Simulation summary

| formula | space group | case | theory | remark | minimum H ion energy to give the threshold recoil (for any lasting damage) [eV] | minimum He ion energy to give the threshold recoil (for any lasting damage) [eV] | minimum B ion energy to give the threshold recoil (for any lasting damage) [eV] | minimum F ion energy to give the threshold recoil (for any lasting damage) [eV] | minimum Ar ion energy to give the threshold recoil (for any lasting damage) [eV] | minimum As ion energy to give the threshold recoil (for any lasting damage) [eV] |
|---|---|---|---|---|---|---|---|---|---|---|
| cubic aluminium arsenide | F-43m | lattice Al atom given an initial recoil energy, bonded to 4 As, 144-atom cell at 0 K, kicked along [0.27 -0.77 1], 48° from pointing at a bonded neighbour, on a line that passes 1.0 Å from the Al atom 3.9 Å ahead | r2SCAN molecular dynamics | not checked against measurements; from the kinematics of one head-on collision with a free atom | 74.9 | 23.1 | 12.7 | 10.7 | 10.8 | 13.4 |